Calculated properties

Within HLE16, C20H16 [No. 2] (at 1.5 gigapascals) (remark: doubtful) is found to have a hole mass (harmonic mean over directions) of 3.548 m_e. Within DFT-LDA, Ga2NSb [No. 156] is found to have a volume of 18.5 Å³ per atom.